{"compound": "ordered K₀.₂Na₀.₈Cl", "space_group": "R3̄m", "method": "the Bethe-Salpeter equation (on r2SCAN's bands)", "Bethe-Salpeter binding energy Eb of the first singlet exciton [eV]": 0.978, "energy offset ΔE of the lowest optically bright exciton from the lowest singlet state [meV]": 0.000, "splitting between the lowest singlet and the first non-dark singlet [meV]": 0.000, "first bright exciton's total oscillator strength [per nm³]": 3.81, "lowest bright exciton oscillator strength for optimally polarised light [per nm³]": 11.4, "singlet–triplet energy gap ΔEST [meV]": 137.0}
{"compound": "RhHgCd", "space_group": "I4/mmm", "method": "DFT (r2SCAN)", "mean atomic volume [Å^3/atom]": 21.0}
{"compound": "YHI₂", "space_group": "P6₃/mmc", "method": "hybrid DFT (HSE06)", "calculated smallest direct band-gap energy Eg,dir [eV]": 3.91}
{"compound": "BaPd2P4", "space_group": "I4/mmm", "method": "PBEsol, at 300 K with vibrations", "V(300 K) from PBEsol including phonons [Å^3/atom]": 19.67}
{"compound": "tetragonal chromium monoboride", "space_group": "I4₁/amd", "method": "DFT (r2SCAN)", "hyperbolic window width ΔE [eV]": 0.00, "C*": 7, "CIELAB lightness": 77, "a* (redness/greenness)": 3, "b* (yellowness/blueness)": 7, "minimum plasma frequency over polarization directions [eV]": 3.21}
{"compound": "Li₂PtP", "space_group": "R3̄m", "method": "DFT (r2SCAN)", "electron-phonon resistivity at 300 K [micro-ohm cm]": 19.8}
{"compound": "AgCu5S4", "space_group": "Cm", "method": "DFT (r2SCAN)", "volumetric mass density [g/cm^3]": 5.67, "E_coh per atom [eV/atom]": 3.60, "density of states at the Fermi level [per eV per atom]": 0.659}
{"compound": "Nb₂BP₂O₁₀(PO₄)", "space_group": "P1", "method": "DFT (r2SCAN)", "electronic contribution to the dielectric constant": 2.90, "lowest zone-centre optical mode frequency [cm⁻¹]": 58, "maximum zone-center phonon frequency with LO-TO splitting [cm⁻¹]": 1248}
{"compound": "CsSb₂F₇", "space_group": "C2", "method": "DD-r2SCANH with spin-orbit coupling", "energy by which the lowest direct gap exceeds the band gap with the DD-r2SCANH functional [eV]": 0.02}
{"compound": "WAl5", "space_group": "P6322", "method": "phonons alone in r2SCAN, at 300 K", "electron mean free path λ at 300 K (r2SCAN) [nm]": 23.6}
{"compound": "YZrSe₂", "space_group": "R3̄m", "system": "wavelength: 633, thickness: 10", "method": "DFT (PBEsol)", "minimum plasma frequency over polarization directions [eV]": 5.14, "reflectance R at λ = 633 nm [%]": 73, "localized surface plasmon resonance quality factor −ε1/ε2 at 633 nm": 1.53, "CIELAB lightness": 83, "a* (redness/greenness)": 0.00, "b* (yellowness/blueness)": 23}
{"compound": "tetragonal scheelite BiVO4", "space_group": "I41/a", "method": "DD-r2SCANH with spin-orbit coupling", "calculated energy band gap [eV]": 3.29}